{"formula": "Rb2NiBr5", "sg": "I4mm", "case": "(100) surface, 18.6 Å film", "xc": "HISS", "magnetic moment [μ_B/atom]": 0.12}
{"formula": "Cr2TeO6", "case": "(001) film, about 9 Å thick, with S for the outermost O", "xc": "PBEsol+SOC", "magnetic moment [μ_B/atom]": 0.44}
{"formula": "Mn3Co (100) surface", "sg": "I4/mmm", "case": "film thickness 3.5 Å", "xc": "HSE06 hybrid DFT", "magnetic moment [μ_B/atom]": 3.60}
{"formula": "MnFePd4Al8", "sg": "P2/m", "xc": "r2SCAN meta-GGA", "magnetic moment [μ_B/atom]": 0.29}
{"formula": "BaSr2CrF8", "sg": "P-1", "xc": "r²SCAN+rVV10", "magnetic moment [μ_B/atom]": 0.33}
{"formula": "Y3Co2", "case": "slab model of the (0001) surface, ≈12 Å thick, Y → Er substitution at the outermost Y sites", "xc": "DFT (PBEsol)", "magnetic moment [μ_B/atom]": 0.51}
{"formula": "Nb8Fe (001) surface", "sg": "Fmmm", "case": "film thickness 6.8 Å", "xc": "PBEsol+SOC", "magnetic moment [μ_B/atom]": 0.16}
{"formula": "Cu3GeO4", "case": "slab model of the (010) surface, thickness: approx. 11 Å, indexing: ordered cell, substitution: Se for outermost O", "xc": "DFT (PBEsol)", "remark": "doubtful", "magnetic moment [μ_B/atom]": 0.05}
{"formula": "SrFe2O6", "sg": "P-31m", "xc": "PBEsol+U", "magnetic moment [μ_B/atom]": 0.67}
{"formula": "TaCo5 (100) surface", "sg": "Cmmm", "case": "film thickness 3.6 Å", "xc": "DFT (PBEsol)", "magnetic moment [μ_B/atom]": 0.96}
{"formula": "LiTiSi2O6", "sg": "C2/c", "case": "(001) surface, 7.4 Å film", "xc": "DFT (PBEsol)", "magnetic moment [μ_B/atom]": 0.03}
{"formula": "Y2FeC2", "sg": "C2/m", "case": "(001) surface, 22.5 Å film", "xc": "DFT (PBEsol)", "magnetic moment [μ_B/atom]": 0.19}
{"formula": "chromium(III) phosphide (100) surface", "sg": "I4_1md", "case": "film thickness 6.0 Å", "xc": "DFT (PBEsol)", "remark": "doubtful", "magnetic moment [μ_B/atom]": 0.07}
{"formula": "FePd2Zn (110) surface", "sg": "P4/mmm", "case": "film thickness 3.9 Å", "xc": "r2SCAN meta-GGA", "magnetic moment [μ_B/atom]": 0.86}
{"formula": "Ho2CP2O2", "sg": "C2/m", "xc": "DFT (PBEsol)", "magnetic moment [μ_B/atom]": 1.11}
{"formula": "Fe3Pt2Ni", "sg": "P4/mmm", "xc": "r2SCAN meta-GGA", "magnetic moment [μ_B/atom]": 1.79}
{"formula": "CrNi4", "sg": "I4/m", "case": "(001) surface, 3.4 Å film", "xc": "v2-sregTM", "magnetic moment [μ_B/atom]": 1.32}
{"formula": "plutonium diantimonide (110) surface", "sg": "Cmce", "case": "film thickness 6.5 Å", "xc": "optPBE-vdW", "magnetic moment [μ_B/atom]": 1.66}
{"formula": "Co4Fe3Ni", "sg": "P-6m2", "xc": "WC", "magnetic moment [μ_B/atom]": 1.78}
{"formula": "Ca2Mn2VO8", "sg": "C2", "xc": "r2SCAN meta-GGA", "magnetic moment [μ_B/atom]": 0.54}
{"formula": "double perovskite Sr2CuOsO6 (100) surface", "case": "film thickness 10.7 Å", "xc": "r²SCAN+D3(BJ)-ATM", "magnetic moment [μ_B/atom]": 0.20}
{"formula": "NaDySe2", "sg": "R-3m", "xc": "HISS", "magnetic moment [μ_B/atom]": 1.25}
{"formula": "Fe4CoGa", "sg": "P4/mmm", "xc": "HSE12s", "magnetic moment [μ_B/atom]": 2.37}
{"formula": "CoNi5Cu4", "sg": "P4/mmm", "xc": "WC", "magnetic moment [μ_B/atom]": 0.31}
{"formula": "CrZn4", "case": "slab model of the (110) surface, parent-cubic {210} orientation, thickness of about 13 Å, with replacement of the outermost zinc by cadmium", "xc": "DFT (PBEsol)", "magnetic moment [μ_B/atom]": 0.67}
{"formula": "Gd2ZrO5 (001) surface", "sg": "Cmcm", "case": "film thickness 5.4 Å", "xc": "DFT (PBEsol)", "magnetic moment [μ_B/atom]": 1.75}
{"formula": "Fe2RhAu", "sg": "I4/mmm", "case": "(100) surface, 5.7 Å film", "xc": "PBEsol+SOC", "magnetic moment [μ_B/atom]": 1.74}
{"formula": "Fe2Pd3Ni", "sg": "C2/m", "xc": "HSE06 hybrid DFT", "magnetic moment [μ_B/atom]": 1.47}
{"formula": "Co2NiGa3", "sg": "P-3m1", "xc": "HSE06 hybrid DFT", "magnetic moment [μ_B/atom]": 0.40}
{"formula": "vanadium(IV) selenide", "sg": "R3m", "case": "ultrathin sheet, thickness of 2 layers", "xc": "HISS", "magnetic moment [μ_B/atom]": 0.33}
{"formula": "NaGdSe2", "sg": "R-3m", "xc": "HSEsol", "magnetic moment [μ_B/atom]": 1.75}
{"formula": "Hf2CrN3", "sg": "I4/mmm", "xc": "HSEsol", "magnetic moment [μ_B/atom]": 0.49}